* 4H-SiC, La_C center, 4H structure, off-center La_C(h) with charge +3, phonon scattering by carriers excluded, direction-averaged: HSE06 (partly with r2SCAN force constants) + T-matrix and Boltzmann transport (remark: the same calculation in r2SCAN missed its lab check on dopants that give free carriers; the defect's scattering is probably a little low; rough, as it's largely extrapolated to long waves; from a small supercell, whose images affect the defect strongly) phonon thermal conductivity at room temperature and a defect density of 1 × 10²¹ cm⁻³ 31.6 W m-1 K-1
* C (Fd-3m), interstitial Ar, neutral: r2SCAN + T-matrix and Boltzmann transport (remark: this method missed its lab check; rough, as it's largely extrapolated to long waves) phonon thermal conductivity at room temperature and a defect density of 1 × 10²¹ cm⁻³ 207 W m-1 K-1
* alpha-Ga2O3 (R-3c), Cl on O's site, charge +1, no free-carrier scattering, 1e20 defects/cm³: PBEsol (partly with r2SCAN force constants) + T-matrix and Boltzmann transport (remark: the same calculation in r2SCAN missed its lab check on dopants that give free carriers; the defect's scattering is probably a little low) lattice thermal conductivity perpendicular to the c axis at room temperature 13.7 W m-1 K-1, lattice thermal conductivity along the c axis at room temperature 14.2 W m-1 K-1